Task: estimate the PBEsol ΔSCF on r2SCAN+rVV10 geometries result for a surface Ru atom (bonded to 9 Ru, and to O of the adsorbate; 1.2 Å below the adsorbate-free surface's top heavy atom) beside intact adsorbed BuOH on Ru(0001)-(2×2) with 0.25 ML of O in hcp sites (surface coverage 0.99 nm⁻²) (remark: its lab check passed, but had no case like this).
Answer: Fermi-referenced Ru 3d5/2 XPS binding energy calibrated to a single measured peak 279.74 eV and ΔEB(Ru 3d5/2) relative to the substrate line -0.25 eV

Task: estimate the RPBE ΔSCF on r2SCAN+rVV10 geometries result for a surface Ru atom (bonded to 6 Al and 4 Ru, and to 2 Cl and Mo of the adsorbate; 0.4 Å above the adsorbate-free surface's top heavy atom) beside intact adsorbed MoOCl4 on clean RuAl(110) slab (surface coverage 1.00 nm⁻²) (remark: its lab check passed, but had no case like this; its calibration, in a metal, may not carry over; at best metastable, as a reacted form is lower).
Answer: Fermi-referenced Ru 3d5/2 XPS binding energy calibrated to a single measured peak 279.21 eV